Simulation summary

## rubidium bismuth fluoride (RbBiF<sub>4</sub>) in #4
rev-vdW-DF2 results
density ρ: 4.86 g cm⁻³
formation energy ΔE<sub>cp</sub> relative to the most competing phases: 49 meV/atom
experiment: RbBiF4 (Fm-3m): density 6.3 g/cm³

## rock-salt YSb in Fm-3m
r²SCAN+rVV10 results
density ρ: 5.92 g cm⁻³
cohesive energy: 4.97 eV per atom
electronic density of states at the Fermi level N(E<sub>F</sub>): 0.111 per eV per atom
experiment: density 5.97 g/cm³ (298 K), cohesive energy 911 kJ/mol (heats of formation)